crystal & case & functional & remark & net s spin on the atom (in its PAW sphere) [electrons] & net p spin on the atom (in its PAW sphere) [electrons] \\
\hline
amorphous InGaZnO4 of low density (5.24 g/cm³) & O atom (neighbours Zn at 2.06 Å (which has 4 O), In at 2.16 Å (5 O), In at 2.21 Å (3 O), In at 2.22 Å (5 O); 3.08 Å from the defect) at an O vacancy holding one H (charge 0; as H on metal; the missing O was bonded to 2 In and 1 Ga; nearest metals Ga at 1.9 Å, In at 2.3 Å, In at 2.4 Å, In at 2.9 Å and Ga at 3.2 Å) & LAK on r²SCAN geometries & a learned potential made the glass; this form is never the stable one in HSE06 & 0.013 & 0.079 \\